zinc-blende InP, gallium substitutional on phosphorus, charge -1, spin 1/2, about C1 symmetry, nucleus: P with 4 In at 2.56 to 2.57 Å, 4.24 Å from the atom with the most spin; hybrid DFT (HSE06) (remark: the isotropic part lacks core polarization); ³¹P HFC A_xx (principal value of smallest magnitude) 43.1 MHz; median-magnitude eigenvalue of A(³¹P) 45.1 MHz; strongest principal phosphorus-31 hyperfine coupling 101 MHz
wurtzite GaN (P6₃mc), complex formed by a phosphorus substitutional on nitrogen and interstitial beryllium, charge +1, spin 1/2, about Cs symmetry, nucleus: P with 1 Be at 2.09 Å and 4 Ga at 2.24 to 2.26 Å, part of the defect, 2.09 Å from the atom with the most spin; hybrid DFT (HSE06) (remark: this charge is never the stable one; the isotropic part lacks core polarization); ³¹P HFC A_xx (principal value of smallest magnitude) 45.5 MHz; median-magnitude eigenvalue of A(³¹P) 51.7 MHz; strongest principal phosphorus-31 hyperfine coupling 69.5 MHz
zinc-blende GaP, complex formed by a nitrogen substitutional on phosphorus and interstitial hydrogen, charge 0, spin 1/2, about C3v symmetry, nucleus: P with 4 Ga at 2.33 to 2.36 Å, 2.33 Å from the atom with the most spin, mean of 3 alike; hybrid DFT (HSE06) (remark: the isotropic part lacks core polarization); ³¹P HFC A_xx (principal value of smallest magnitude) 44.0 MHz; median-magnitude eigenvalue of A(³¹P) 47.4 MHz; strongest principal phosphorus-31 hyperfine coupling 82.7 MHz